Simulation summary

[r2SCAN+rVV10] BiNaSe2 (R-3m): energy separation between the two highest valence bands = 0.49 eV
[r2SCAN] HfLi6N6Ti2 (P-3): energy separation between the two highest valence bands = 0.00 eV
[r2SCAN] Ag2Be2F7Rb (R32): energy separation between the two highest valence bands = 0.00 eV
[r2SCAN+rVV10] Br4Cs2Mg (I4/mmm): energy separation between the two highest valence bands = 0.00 eV
[r2SCAN+rVV10] CuIn2LiTe4 (I-4): energy separation between the two highest valence bands = 0.00 eV
[r2SCAN] F6IRb (R-3): energy separation between the two highest valence bands = 2.35 eV
[r2SCAN+rVV10] rock-salt PoSr: energy separation between the two highest valence bands = 0.00 eV
[r2SCAN] Ca2ZnAs2 (Ibam): energy separation between the two highest valence bands = 0.00 eV
[r2SCAN+rVV10] Br6CuI2K (P-1): energy separation between the two highest valence bands = 0.06 eV
[r2SCAN+rVV10] As2OSr3 (Pbam): energy separation between the two highest valence bands = 0.07 eV
[r2SCAN] Ba3O9Pa2Sr (C2): energy separation between the two highest valence bands = 0.05 eV
[r2SCAN+rVV10] Cs2NbSBr5 (I4mm): energy separation between the two highest valence bands = 0.00 eV
[r2SCAN] O8S2SnZn (R-3): energy separation between the two highest valence bands = 0.07 eV
[r2SCAN] chalcopyrite AlCuSe2: energy separation between the two highest valence bands = 0.09 eV
[r2SCAN+rVV10] Br4Li2Sr (C2/m): energy separation between the two highest valence bands = 0.17 eV
[r2SCAN] Li2O4S (Cmcm): energy separation between the two highest valence bands = 0.45 eV
[r2SCAN] AlBa2NdO5 (P21): energy separation between the two highest valence bands = 0.05 eV
[r2SCAN] CdZn2(BO3)2 (P1): energy separation between the two highest valence bands = 0.21 eV
[r2SCAN] Cl12Mg7S (R-3): energy separation between the two highest valence bands = 0.06 eV
[r2SCAN+rVV10] BaSc2Se4 (Cmcm): energy separation between the two highest valence bands = 0.00 eV
[r2SCAN+rVV10] BaCa2OSb2Sr (I4mm): energy separation between the two highest valence bands = 0.00 eV
[r2SCAN+rVV10] AtBr5La2 (Pm): energy separation between the two highest valence bands = 0.06 eV
[r2SCAN+rVV10] SeOF2 (Pca21): energy separation between the two highest valence bands = 0.34 eV
[r2SCAN] N3ScW (R3c): energy separation between the two highest valence bands = 0.00 eV